Relaxed structures from a DFT study of Be on Si's site at the 30° Shockley partial in Si (Fd-3m)

They can include metastable forms and reference structures, such as a clean host or a free molecule. Learned potentials proposed many of the starting structures, and made any amorphous part.

The defect in the perfect supercell (BeSi575, charge +2), relaxed in r2SCAN:
576
Lattice="20.0042 -18.8602 0 20.0042 18.8602 0 0 0 15.3993" pbc="T T T"
Si 20.003 -16.504 -0.001
Si 22.227 -15.72 0
Si 15.559 -13.361 -0.001
Si 22.226 -13.362 0.002
Si 17.783 -12.575 0
Si 24.45 -12.577 0.003
Si 17.782 -10.216 0.001
Si 24.449 -10.219 0.006
Si 13.337 -9.433 -0.001
Si 20.006 -9.431 0.002
Si 26.674 -9.432 0.004
Si 13.337 -7.072 0
Si 20.006 -7.072 0.003
Si 26.675 -7.075 0.012
Si 15.56 -6.287 0.001
Si 22.23 -6.288 0.004
Si 8.89 -3.931 -0.001
Si 15.559 -3.928 0.002
Si 22.229 -3.93 0.004
Si 28.907 -3.944 0.004
Si 11.113 -3.146 0
Si 17.782 -3.143 0.002
Si 24.453 -3.147 0.003
Si 4.443 -0.788 -0.001
Si 11.113 -0.786 0.001
Si 17.782 -0.784 0.002
Si 24.451 -0.79 0.002
Si 6.667 -0.004 0
Si 13.335 0 0.001
Si 20.005 0 0.001
Si 26.675 -0.006 -0.001
Si 6.666 2.355 0.002
Si 13.335 2.361 0.002
Si 20.004 2.358 0
Si 26.673 2.352 -0.001
Si 8.89 3.14 0.003
Si 15.557 3.147 0
Si 22.227 3.142 -0.001
Si 8.89 5.501 0.004
Si 15.555 5.509 -0.002
Si 11.111 6.289 0.003
Si 11.113 8.652 -0.001
Si 18.893 -15.718 1.924
Si 18.892 -13.36 1.925
Si 25.56 -13.363 1.929
Si 14.448 -12.576 1.923
Si 21.116 -12.575 1.927
Si 14.448 -10.216 1.924
Si 21.115 -10.217 1.928
Si 27.784 -10.218 1.931
Si 10.002 -9.434 1.923
Si 16.672 -9.431 1.926
Si 23.339 -9.432 1.929
Si 10.003 -7.074 1.923
Si 16.671 -7.072 1.926
Si 23.337 -7.075 1.932
Si 30.005 -7.069 1.93
Si 12.225 -6.289 1.924
Si 18.895 -6.287 1.928
Si 25.561 -6.291 1.932
Si 32.239 -6.305 1.902
Si 5.554 -3.932 1.923
Si 12.225 -3.929 1.925
Si 18.894 -3.928 1.928
Si 25.564 -3.933 1.93
Si 32.223 -3.941 1.917
Si 27.789 -3.152 1.922
Si 34.445 -3.152 1.914
Si 7.778 -3.147 1.924
Si 14.447 -3.144 1.926
Si 21.117 -3.144 1.928
Si 1.108 -0.788 1.922
Si 7.778 -0.789 1.925
Si 14.447 -0.784 1.927
Si 21.116 -0.787 1.927
Si 27.786 -0.793 1.925
Si 34.451 -0.792 1.921
Si 3.332 -0.003 1.924
Si 10.001 -0.003 1.926
Si 16.669 0.002 1.926
Si 23.339 -0.002 1.926
Si 30.01 -0.014 1.918
Si 36.673 -0.003 1.921
Si 30.009 2.349 1.921
Si 3.332 2.354 1.925
Si 10.001 2.356 1.927
Si 16.669 2.361 1.925
Si 23.338 2.355 1.925
Si 36.674 2.356 1.923
Si 5.556 3.14 1.927
Si 12.223 3.142 1.927
Si 18.892 3.145 1.924
Si 25.561 3.139 1.923
Si 32.23 3.137 1.921
Si 12.222 5.503 1.928
Si 18.891 5.503 1.923
Si 25.561 5.497 1.923
Si 32.23 5.498 1.922
Si 7.778 6.284 1.929
Si 14.442 6.292 1.923
Si 21.114 6.287 1.922
Si 27.784 6.282 1.922
Si 21.113 8.644 1.92
Si 27.784 8.641 1.922
Si 14.436 8.653 1.918
Si 10.002 9.431 1.926
Si 16.66 9.435 1.916
Si 23.336 9.428 1.921
Si 16.648 11.792 1.905
Si 23.334 11.786 1.92
Si 18.878 12.574 1.912
Si 25.559 12.57 1.921
Si 18.886 14.93 1.918
Si 21.111 15.715 1.92
Si 20.004 -16.504 3.849
Si 15.56 -13.36 3.849
Si 17.782 -12.573 3.85
Si 11.115 -10.218 3.848
Si 13.337 -9.431 3.849
Si 13.337 -7.072 3.85
Si 8.89 -6.29 3.847
Si 8.89 -3.932 3.849
Si 35.559 -3.929 3.842
Si 31.12 -3.15 3.843
Si 4.443 -3.146 3.847
Si 11.113 -3.146 3.85
Si 4.443 -0.789 3.849
Si 31.119 -0.791 3.847
Si 37.785 -0.787 3.846
Si -0.001 -0.001 3.847
Si 26.674 -0.005 3.849
Si 33.341 -0.004 3.845
Si 20.004 2.358 3.85
Si 26.674 2.353 3.849
Si 33.342 2.355 3.847
Si 15.556 3.145 3.849
Si 22.227 3.142 3.849
Si 28.897 3.136 3.846
Si 35.564 3.142 3.847
Si 15.556 5.505 3.85
Si 22.226 5.499 3.848
Si 28.897 5.496 3.846
Si 17.778 6.289 3.846
Si 24.449 6.284 3.847
Si 31.119 6.283 3.847
Si 17.776 8.647 3.844
Si 24.449 8.641 3.846
Si 13.332 9.432 3.847
Si 19.999 9.431 3.843
Si 26.672 9.426 3.846
Si 13.328 11.789 3.847
Si 19.996 11.788 3.84
Si 26.672 11.784 3.846
Si 15.551 12.573 3.837
Si 22.221 12.573 3.842
Si 22.223 14.929 3.845
Si 17.778 15.716 3.844
Si 22.227 -15.719 3.85
Si 22.226 -13.361 3.852
Si 24.449 -12.576 3.853
Si 17.782 -10.216 3.851
Si 24.45 -10.219 3.854
Si 20.005 -9.43 3.853
Si 26.672 -9.433 3.855
Si 20.005 -7.073 3.854
Si 26.673 -7.075 3.858
Si 15.56 -6.287 3.851
Si 22.228 -6.288 3.856
Si 28.895 -6.292 3.856
Si 15.559 -3.928 3.852
Si 22.229 -3.931 3.855
Si 28.897 -3.934 3.853
Si 17.782 -3.142 3.852
Si 24.452 -3.146 3.853
Si 11.112 -0.787 3.851
Si 17.781 -0.784 3.852
Si 24.451 -0.789 3.853
Si 6.667 -0.004 3.85
Si 13.335 -0.001 3.851
Si 20.005 0 3.851
Si 6.667 2.354 3.851
Si 13.335 2.359 3.852
Si 8.889 3.14 3.852
Si 8.889 5.498 3.854
Si 11.111 6.286 3.853
Si 11.11 8.644 3.854
Si 18.894 -15.717 5.773
Si 18.893 -13.359 5.774
Si 25.561 -13.362 5.777
Si 14.449 -12.573 5.773
Si 21.116 -12.574 5.776
Si 14.449 -10.215 5.774
Si 21.117 -10.217 5.777
Si 27.784 -10.218 5.78
Si 10.002 -9.434 5.772
Si 16.672 -9.429 5.776
Si 23.34 -9.432 5.779
Si 10.002 -7.074 5.773
Si 16.672 -7.071 5.777
Si 23.341 -7.075 5.782
Si 30.007 -7.073 5.785
Si 12.225 -6.289 5.774
Si 18.895 -6.285 5.779
Si 25.564 -6.29 5.783
Si 32.23 -6.289 5.772
Si 5.555 -3.932 5.772
Si 12.224 -3.929 5.775
Si 18.894 -3.928 5.778
Si 25.564 -3.933 5.781
Si 32.229 -3.931 5.773
Si 7.778 -3.147 5.773
Si 14.447 -3.143 5.776
Si 21.118 -3.143 5.778
Si 27.788 -3.148 5.778
Si 34.451 -3.145 5.769
Si 1.111 -0.787 5.772
Si 7.778 -0.789 5.775
Si 14.447 -0.784 5.777
Si 21.117 -0.786 5.777
Si 27.786 -0.79 5.777
Si 34.452 -0.787 5.771
Si 3.334 -0.002 5.774
Si 10.001 -0.003 5.776
Si 16.669 0.002 5.776
Si 23.34 -0.002 5.776
Si 30.009 -0.005 5.772
Si 36.675 0 5.771
Si 3.334 2.356 5.775
Si 10.001 2.356 5.777
Si 16.669 2.362 5.776
Si 23.339 2.355 5.775
Si 30.009 2.354 5.773
Si 36.675 2.357 5.772
Si 5.556 3.141 5.776
Si 12.223 3.143 5.777
Si 18.892 3.145 5.774
Si 25.562 3.14 5.774
Si 32.23 3.141 5.771
Si 12.223 5.502 5.779
Si 18.891 5.503 5.773
Si 25.561 5.498 5.773
Si 32.231 5.5 5.772
Si 7.779 6.285 5.778
Si 14.444 6.288 5.775
Si 21.114 6.287 5.771
Si 27.784 6.281 5.772
Si 14.444 8.646 5.777
Si 21.113 8.644 5.77
Si 27.784 8.64 5.772
Si 10.002 9.429 5.78
Si 16.666 9.433 5.769
Si 23.336 9.429 5.769
Si 16.667 11.79 5.766
Si 23.335 11.785 5.768
Si 18.89 12.575 5.766
Si 25.559 12.57 5.77
Si 18.891 14.932 5.769
Si 21.114 15.717 5.77
Si 20.005 -16.503 7.698
Si 22.228 -15.717 7.699
Si 15.561 -13.358 7.698
Si 22.228 -13.36 7.7
Si 17.784 -12.572 7.699
Si 24.451 -12.575 7.702
Si 11.114 -10.217 7.698
Si 17.784 -10.215 7.7
Si 24.452 -10.218 7.704
Si 13.337 -9.431 7.699
Si 20.008 -9.429 7.702
Si 26.676 -9.432 7.706
Si 13.337 -7.072 7.7
Si 20.008 -7.072 7.704
Si 26.68 -7.075 7.71
Si 8.889 -6.29 7.697
Si 15.559 -6.286 7.701
Si 22.233 -6.287 7.706
Si 28.904 -6.291 7.714
Si 8.89 -3.931 7.699
Si 15.559 -3.927 7.702
Si 22.23 -3.93 7.705
Si 28.9 -3.933 7.707
Si 35.563 -3.928 7.696
Si 4.445 -3.145 7.697
Si 11.112 -3.145 7.7
Si 17.782 -3.142 7.702
Si 24.454 -3.146 7.705
Si 31.123 -3.148 7.701
Si 4.445 -0.788 7.698
Si 11.113 -0.786 7.701
Si 17.781 -0.783 7.702
Si 24.452 -0.789 7.703
Si 31.12 -0.789 7.699
Si 37.787 -0.785 7.696
Si 0.001 0 7.696
Si 6.668 -0.002 7.699
Si 13.335 0.001 7.702
Si 20.004 0.001 7.701
Si 26.675 -0.005 7.702
Si 33.342 -0.001 7.696
Si 6.668 2.356 7.701
Si 13.335 2.361 7.703
Si 20.004 2.359 7.7
Si 26.674 2.354 7.7
Si 33.343 2.357 7.696
Si 8.89 3.142 7.701
Si 15.556 3.147 7.701
Si 22.227 3.143 7.699
Si 28.896 3.138 7.698
Si 35.565 3.144 7.697
Si 8.891 5.5 7.704
Si 15.556 5.507 7.703
Si 22.226 5.5 7.698
Si 28.896 5.498 7.698
Si 11.112 6.289 7.703
Si 17.779 6.29 7.697
Si 24.449 6.285 7.697
Si 31.119 6.284 7.697
Si 11.113 8.648 7.707
Si 17.779 8.647 7.697
Si 24.448 8.642 7.696
Si 13.336 9.434 7.701
Si 20.001 9.432 7.693
Si 26.671 9.426 7.696
Si 13.334 11.793 7.701
Si 20.005 11.788 7.692
Si 26.67 11.785 7.696
Si 15.558 12.573 7.691
Si 22.227 12.573 7.692
Si 22.226 14.93 7.695
Si 17.781 15.717 7.694
Si 18.895 -15.716 9.623
Si 18.895 -13.358 9.624
Si 25.562 -13.36 9.627
Si 14.449 -12.574 9.623
Si 21.119 -12.573 9.626
Si 14.449 -10.215 9.624
Si 21.119 -10.216 9.627
Si 27.789 -10.215 9.631
Si 10.002 -9.433 9.623
Si 16.672 -9.43 9.625
Si 23.344 -9.43 9.629
Si 10.001 -7.074 9.623
Si 16.672 -7.071 9.626
Si 23.347 -7.074 9.633
Si 30.023 -7.065 9.646
Si 12.224 -6.288 9.624
Si 18.895 -6.286 9.627
Si 25.575 -6.289 9.637
Si 32.258 -6.301 9.642
Si 5.555 -3.931 9.622
Si 12.224 -3.929 9.625
Si 18.894 -3.928 9.627
Si 25.569 -3.932 9.632
Si 32.229 -3.938 9.63
Si 27.794 -3.151 9.634
Si 7.779 -3.146 9.624
Si 14.447 -3.143 9.626
Si 21.118 -3.143 9.628
Si 34.452 -3.147 9.622
Si 1.112 -0.786 9.621
Si 7.779 -0.787 9.625
Si 14.447 -0.783 9.627
Si 21.117 -0.786 9.626
Si 27.788 -0.792 9.628
Si 34.454 -0.788 9.62
Si 3.335 -0.001 9.623
Si 10.002 -0.001 9.626
Si 16.669 0.002 9.626
Si 23.34 -0.001 9.626
Si 30.011 -0.009 9.625
Si 36.676 0 9.62
Si 3.335 2.357 9.624
Si 10.002 2.359 9.627
Si 16.669 2.362 9.627
Si 23.338 2.356 9.624
Si 30.009 2.353 9.624
Si 36.676 2.359 9.621
Si 5.558 3.142 9.625
Si 12.223 3.147 9.628
Si 18.892 3.146 9.624
Si 25.562 3.14 9.624
Si 32.231 3.14 9.621
Si 12.223 5.509 9.631
Si 18.891 5.504 9.624
Si 25.561 5.498 9.623
Si 32.23 5.5 9.622
Si 7.781 6.287 9.628
Si 14.444 6.297 9.627
Si 21.114 6.288 9.621
Si 27.784 6.282 9.622
Si 21.113 8.645 9.621
Si 27.783 8.642 9.622
Si 14.44 8.66 9.636
Si 10.007 9.435 9.634
Si 16.665 9.436 9.619
Si 23.336 9.429 9.62
Si 16.671 11.794 9.62
Si 23.336 11.787 9.62
Si 18.893 12.574 9.614
Si 25.559 12.571 9.621
Si 18.892 14.931 9.62
Si 21.116 15.717 9.62
Si 20.005 -16.502 11.548
Si 22.229 -15.717 11.549
Si 15.56 -13.359 11.547
Si 17.784 -12.574 11.549
Si 11.114 -10.217 11.548
Si 13.337 -9.432 11.549
Si 13.336 -7.072 11.549
Si 8.89 -6.29 11.548
Si 8.89 -3.93 11.549
Si 35.56 -3.937 11.549
Si 4.445 -3.145 11.547
Si 11.113 -3.145 11.55
Si 4.444 -0.787 11.548
Si 31.123 -0.8 11.549
Si 37.786 -0.786 11.545
Si 0.001 0 11.546
Si 6.668 -0.002 11.549
Si 33.342 -0.007 11.546
Si 26.673 2.353 11.549
Si 33.342 2.356 11.546
Si 22.227 3.143 11.548
Si 28.896 3.136 11.548
Si 35.565 3.141 11.546
Si 22.226 5.501 11.548
Si 28.896 5.497 11.548
Si 17.779 6.292 11.548
Si 24.449 6.285 11.547
Si 31.118 6.282 11.547
Si 24.448 8.643 11.546
Si 17.776 8.65 11.548
Si 20 9.432 11.544
Si 26.671 9.427 11.546
Si 13.334 9.485 11.549
Si 19.998 11.789 11.545
Si 26.671 11.786 11.547
Si 15.528 12.561 11.527
Si 22.223 12.572 11.545
Si 22.224 14.93 11.546
Si 17.778 15.716 11.542
Si 22.228 -13.359 11.55
Si 24.453 -12.574 11.552
Si 17.783 -10.215 11.55
Si 24.454 -10.216 11.554
Si 20.008 -9.43 11.551
Si 26.681 -9.429 11.557
Si 20.007 -7.072 11.553
Si 26.696 -7.072 11.564
Si 15.559 -6.287 11.55
Si 22.232 -6.287 11.554
Si 28.935 -6.303 11.593
Si 15.559 -3.927 11.551
Si 22.23 -3.93 11.553
Si 28.913 -3.942 11.559
Si 31.143 -3.167 11.574
Si 17.782 -3.143 11.551
Si 24.454 -3.146 11.554
Si 11.113 -0.785 11.551
Si 17.782 -0.784 11.551
Si 24.452 -0.789 11.552
Si 13.335 0.001 11.551
Si 20.005 0 11.55
Si 26.675 -0.005 11.551
Si 6.668 2.358 11.551
Si 13.335 2.362 11.552
Si 20.004 2.358 11.55
Si 8.891 3.145 11.552
Si 15.557 3.149 11.551
Si 8.893 5.506 11.554
Si 15.555 5.51 11.552
Si 11.113 6.3 11.554
Si 11.121 8.666 11.566
Si 13.281 11.858 11.646
Be 32.236 -6.307 13.449
Si 18.895 -15.719 13.473
Si 18.893 -13.359 13.474
Si 25.561 -13.36 13.477
Si 14.449 -12.576 13.473
Si 21.118 -12.575 13.475
Si 14.448 -10.216 13.473
Si 21.117 -10.216 13.477
Si 27.792 -10.213 13.483
Si 16.672 -9.431 13.475
Si 23.343 -9.431 13.478
Si 30.007 -9.394 13.482
Si 10.002 -7.074 13.473
Si 16.671 -7.071 13.475
Si 23.343 -7.074 13.48
Si 30.124 -7.033 13.511
Si 12.225 -6.289 13.474
Si 18.895 -6.287 13.477
Si 25.571 -6.291 13.481
Si 32.236 -4.053 13.47
Si 5.555 -3.931 13.472
Si 12.225 -3.929 13.475
Si 18.894 -3.928 13.477
Si 25.568 -3.932 13.479
Si 27.794 -3.155 13.478
Si 34.42 -3.162 13.462
Si 7.779 -3.146 13.473
Si 14.447 -3.144 13.476
Si 21.117 -3.144 13.477
Si 1.109 -0.787 13.472
Si 7.778 -0.787 13.475
Si 14.447 -0.783 13.476
Si 21.116 -0.786 13.476
Si 27.787 -0.795 13.475
Si 34.451 -0.796 13.469
Si 3.334 -0.002 13.473
Si 10.001 -0.001 13.475
Si 16.67 0.002 13.476
Si 23.34 -0.002 13.475
Si 30.011 -0.015 13.473
Si 36.673 -0.005 13.469
Si 30.009 2.35 13.472
Si 3.333 2.356 13.474
Si 10.001 2.36 13.476
Si 16.669 2.362 13.475
Si 23.338 2.356 13.475
Si 36.674 2.356 13.471
Si 5.558 3.141 13.476
Si 12.223 3.146 13.476
Si 18.892 3.145 13.474
Si 25.561 3.14 13.473
Si 32.23 3.136 13.471
Si 12.223 5.51 13.477
Si 18.891 5.503 13.473
Si 25.56 5.498 13.473
Si 32.23 5.498 13.472
Si 7.781 6.287 13.479
Si 14.443 6.302 13.475
Si 21.114 6.287 13.472
Si 27.783 6.282 13.472
Si 21.113 8.645 13.47
Si 27.784 8.641 13.472
Si 14.43 8.668 13.473
Si 16.659 9.438 13.469
Si 23.336 9.429 13.47
Si 30.006 9.426 13.472
Si 16.647 11.798 13.464
Si 23.335 11.786 13.47
Si 18.878 12.572 13.466
Si 25.559 12.57 13.471
Si 18.886 14.93 13.469
Si 21.112 15.715 13.47
Si 13.249 11.833 15.313
Si 11.114 -10.218 15.397
Si 8.89 -6.29 15.398
Si 28.906 -6.308 15.383
Si 35.55 -3.938 15.385
Si 31.138 -3.178 15.364
Si 4.443 -3.146 15.397
Si 31.122 -0.808 15.394
Si 37.782 -0.789 15.395
Si 33.34 -0.013 15.392
Si 33.341 2.352 15.396
Si 28.896 3.135 15.397
Si 35.564 3.139 15.396
Si 22.226 5.5 15.397
Si 28.896 5.496 15.397
Si 17.778 6.29 15.397
Si 24.449 6.284 15.397
Si 31.118 6.282 15.397
Si 17.775 8.649 15.392
Si 24.448 8.642 15.396
Si 19.999 9.431 15.394
Si 26.671 9.426 15.396
Si 13.326 9.47 15.396
Si 19.995 11.788 15.391
Si 26.671 11.785 15.396
Si 15.503 12.562 15.379
Si 22.221 12.572 15.393
Si 22.222 14.929 15.395
Si 17.771 15.713 15.391
Si 20.003 18.858 15.396
